DFT results

1. an adlayer of CH3 on Mo(321), 1.11 nm² cell: rev-vdW-DF2 work function for an areal density of 7.2 adsorbates per nm² 3.82 eV, average Bader charge per adsorbate at a coverage of 7.2 nm⁻² -0.49 e, work function for an areal density of 9.0 adsorbates per nm² 3.80 eV, average Bader charge per adsorbate at a coverage of 9.0 nm⁻² -0.47 e, work function for an areal density of 9.9 adsorbates per nm² 3.73 eV, average Bader charge per adsorbate at a coverage of 9.9 nm⁻² -0.49 e
2. CN on Cu(111), 0.9 nm² surface supercell: rev-vdW-DF2 (remark: at best metastable in rev-vdW-DF2) work function for an areal density of 11.1 adsorbates per nm² 8.78 eV, average Bader charge per adsorbate at a coverage of 11.1 nm⁻² -0.45 e, work function for an areal density of 13.3 adsorbates per nm² 9.85 eV, average Bader charge per adsorbate at a coverage of 13.3 nm⁻² -0.37 e
3. Ir(111) slab, initially bare, with I surface coverage of 3.9 atoms per square nanometre, surface unit cell of 0.76 nm²: r2SCAN+rVV10 (remark: this method missed its lab check on level shifts) Φ 4.19 eV, change in work function from the unmodified surface -1.46 eV